Task: estimate the r2SCAN+rVV10 result for a surface Ru atom (bonded to 9 Ru, and to C of the adsorbate; 0.1 Å above the adsorbate-free surface's top heavy atom; one of 2 alike) beside the adsorbed product of the step W(CO)5* → W(CO)4* + CO* (earlier: W(CO)6 dissociates at its bond to CO) on adsorbate-free Ru(0001) (adsorbate coverage of 0.99 per nm²) (remark: the product may have lower forms).
Answer: shortest bond length Ru-Ru 2.65 Å, longest bond length Ru-Ru 2.78 Å and bond length Ru-C (to the adsorbate) 1.88 Å